Computed values

WO2Cl2(a) → WOCl2(a) + O(a) on Si-terminated t-WSi2(112) predosed to a coverage of 7.2 H atoms/nm² (1.24 nm² cell) was studied in harmonic transition-state theory on RPBE//rev-vdW-DF2 (remark: may be too fast, as any rise to the separated fragments isn't counted), where its log10 γ (reaction probability per gas-phase collision with the surface, no blocking by the layer, 300 °C) equals -6.2.
atomic Cl adsorbed on Si-terminated C54-TiSi2(111) precovered with 10.3 CH3 per nm² (1.36 nm² cell) was studied in rev-vdW-DF2 (remark: the surface itself rearranges; the layer rearranges into a higher form than its reference, and a lower one may exist; an adsorbed state may be short-lived; the layer has a lower arrangement that the search missed; may include a further rebuilding of the surface), where its Bader charge on the adsorbate (net) equals -0.72 e, its adsorption-induced work function change equals 0.38 eV and its highest harmonic vibrational frequency of the adsorbate equals 213 cm^-1.
The ligand transfer O* + TiF4 → O-TiF3* + F*, which hands F to a top Ga atom (originally bonded to 3 O) on bare β-Ga2O3(010) (1.37 nm² cell) was studied in r²SCAN+rVV10 (remark: the saddle may be that of another motion; the surface is metastable, as it has a lower form), where its net Bader charge on the reacting Ga atom at the saddle point equals 2.00 e, its net Bader charge on the reacting O atom at the saddle point equals -1.23 e, its net Bader charge on the reacting Ti atom at the saddle point equals 2.42 e and its net Bader charge on the reacting F atom at the saddle point equals -0.74 e.
Within DFT-HSE06, Co on Al's site in alpha-Al2O3 (R-3c) (charge -2, spin 1, about C3 symmetry, nucleus: Al with 6 O at 1.90 to 1.93 Å, 2.6 Å from the atom with the most spin) (remark: the isotropic part lacks core polarization) is found to have a ²⁷Al isotropic hyperfine coupling constant of -1.22 MHz and a b(²⁷Al) = (A_∥ − A_iso)/2 of 0.99 MHz.
Within DFT-r2SCAN, Pt on B's site in cubic BAs (F-43m) is found to have a shortest Pt–As separation, defect charge 0 of 2.28 Å, a displacement of Pt from the lattice site in charge state 0 of 0.20 Å, a shortest Pt–As separation, defect charge -1 of 2.28 Å and a displacement of Pt from the lattice site in charge state -1 of 0.16 Å.
Within r²SCAN+rVV10, the etch step Cl2(g) → Cl (on a further Ge) + Cl (on the site's own Ge and its neighbour Ge), with the surface's Ge-Ge and Ge-Ge parted (the first reaction of Cl2 near the Ge-Ge back bond of (*Ge)(*GeH)2GeCl) on Ge(110) whose top-layer Ge atoms each carry one H (1.36 nm² cell) is found to have a Cl···Cl separation in the transition state, a bond that is broken of 2.33 Å and a lower bound on the magnitude of the transition-state imaginary frequency of 81 cm^-1.
Within r²SCAN+rVV10, the reaction Hf* + 4 Cl* + dmpe(g) → Hf vacancy + HfCl4(dmpe)(g) (dmpe = 1,2-bis(dimethylphosphino)ethane) at a top Hf atom (originally bonded to 4 O and 3 Cl) on chlorinated m-HfO2(-111), Cl areal density 9.2 × 10¹⁴ cm⁻² (1.31 nm² cell) (remark: not checked against measurements; includes the strain of a crowded layer; may include a rearrangement of the surface) is found to have a ΔE_rxn per atom removed (overall reaction) of -0.49 eV.
Within HSE06 on r²SCAN geometries, the O atom (of those within 4 Å) whose 1s level changes most at an O vacancy (charge 0) in a-Ga-Zn-O (cation ratio Ga:Zn = 1:2) (remark: such values missed their lab check; a learned potential made the glass; some sites include a lasting rearrangement of the glass) is found to have a mean absolute ¹⁷O NQCC (C_Q) of 28 oxygen sites of 3.72 MHz, a ¹⁷O C_Q magnitude (min of 28 sites) of 1.34 MHz, a ¹⁷O NMR quadrupolar coupling magnitude abs(C_Q), highest of 28 sites of 6.13 MHz, a 1σ scatter of absolute ¹⁷O C_Q values over 28 sites of 1.28 MHz, a mean absolute nuclear quadrupole coupling constant C_Q of oxygen-17 across the 6 sites bonded to 2 gallium and 1 zinc neighbours of 4.88 MHz and a mean absolute nuclear quadrupole coupling constant C_Q of oxygen-17 across the 5 sites bonded to 1 gallium and 2 zinc neighbours of 4.58 MHz.
Within DFT-r2SCAN, R3m-phase InGaZnO4 doped on the Ga site at Se/(Se + Ga) = 11.1 at.% (1.4×10²¹ Se atoms/cm³) (crystal with Ga and Zn in separate layers, periodic array of neutral dopants, at the undoped r2SCAN lattice, site symmetry m, no spin-orbit coupling) (remark: not checked against measurements; another form is close in energy, and other methods may prefer it) is found to have a computed band center of the majority-spin Se p states within the gap relative to E_VBM of 0.87 eV, a computed minimum energy of the majority-spin Se p impurity band in the band gap, measured from the valence-band edge of 0.82 eV, a computed maximum energy of the majority-spin Se p-derived gap states above the VBM of 0.89 eV, an occupied fraction of the majority-spin Se p-derived defect level in the energy gap of 100 % and a fraction of the majority-spin Se p in-gap state localized on Se of 43 %.
w-ZnO with 4.17% Ti and 4.17% compensating vacancies on the cation sublattice (stress-free, one quasi-random Zn44Ti2O48 cell, uniform polarization reversal through the layered hexagonal structure) was studied in DFT-r2SCAN (remark: not checked against measurements), where its energy barrier to polarisation reversal, ΔE_b equals 79.4 meV per formula unit, its reaction energy of polarization switching, E_final − E_initial, without dopant rearrangement equals 0.0 meV per formula unit and its c-axis spontaneous polarization, half the polarization change on switching equals 83.5 μC cm⁻².
interstitial H near the interface of amorphous Al2O3 on SnO(001) (0.0 Å into the SnO from interface 1, bonded to 1 O at charge +1, bonded to 1 Sn at charge -1) was studied in TASK (remark: one site in one model; shallow levels aren't counted; its depth differs with its charge), where its sole stable charge state within the SnO band gap equals 1 e.
Within r²SCAN with a full core hole, an O atom (neighbours Ga at 1.83 Å (which has 4 O), Zn at 1.89 Å (3 O), Zn at 2.06 Å (4 O); 3.32 Å from the defect) at an O vacancy (charge 0; the missing O was bonded to 2 Ga and 1 Zn; nearest metals Ga at 1.2 Å, Ga at 1.5 Å, Zn at 2.7 Å, Ga at 3.5 Å and Zn at 3.6 Å) in a-Ga-Zn-O (cation ratio Ga:Zn = 2:1) (1 eV broadening, energy scale calibrated to ZnO's measured peak) (remark: such values missed their lab check; a learned potential made the glass; includes a lasting rearrangement of the glass) is found to have an O K-edge onset energy (σ = 0.25 Mb) of 532.12 eV, a center of mass of the O K-edge XAS spectrum between 528 and 548 eV of 538.53 eV, an O K-edge NEXAFS peak position (1st of 3) of 533.6 eV, an energy of the 2nd of 3 peaks in the O K-edge XANES of 537.9 eV and an O K-edge photoabsorption peak location (no. 3 of 3) of 542.9 eV.